tetragonal LaRbSiC$_4$N$_8$ (I$\bar{4}$), neutral C monovacancy (VC), 30-atom cell, chemical potentials of the pure elements by HSE06 -> defect formation energy 2.92 eV
tetragonal ZrCaP (P4/nmm), (100) slab, film 18.5 angstroms in thickness by PBEsol -> work function φ 3.42 eV
TiVO4 (Pmma), (110) surface, 7.9 Å film by HSE06 -> ionization potential 5.16 eV
YSeF (P4/nmm), neutral Se vacancy, 24-atom cell by LDA -> theoretical largest spacing between adjacent energy levels near the Fermi level 1.377 eV, theoretical electronic gap between occupied and empty levels 0.000 eV
monoclinic AlInTe$_3$ (Cc) by HSE06 -> theoretical E$_g$ (direct) 1.842 eV
tetragonal BiOCl, neutral Cl monovacancy (VCl), cell size N$_{atoms}$ = 24 by rev-vdW-DF2 (remark: doubtful: the moment doesn't fit the electron count, so bands are partly filled on this k-mesh) -> M$_{tot}$ per cell 0.835 μB, largest atomic spin magnetic moment 0.048 μB
trigonal AlGa$_5$N$_5$As (P3m1), Cd substituting for Ga (CdGa) (site 1 of 5), 1 in every 20 substituted by HSE06 -> theoretical electronic gap between occupied and empty levels 0.000 eV
cubic Zn$_2$AgLa (Fm$\bar{3}$m), Sn substituting for Zn (SnZn), 1 in every 16 substituted by rMS-RPBEl (remark: doubtful: it includes the strain energy of another functional's geometry) -> substitution energy -0.40 eV
BiTeS (C2/m), (110) surface, 16.4 Å film by optPBE-vdW -> surface energy 0.39 J m⁻²
orthorhombic Zr$_2$BN (Cmcm) by r2SCAN -> DOS within ~0.2 eV of E$_F$ 0.279 states/eV per atom
tetragonal Al$_2$SiSe (I$\bar{4}$2d) by PBEsol -> conduction-band effective mass 0.35 m₀
orthorhombic Sc$_4$AsBi$_3$ (Cmmm), neutral Bi monovacancy (VBi) (site 2 of 2), cell size N$_{atoms}$ = 32 by HSE12s -> DOS within ~0.4 eV of E$_F$ 0.197 states/eV per atom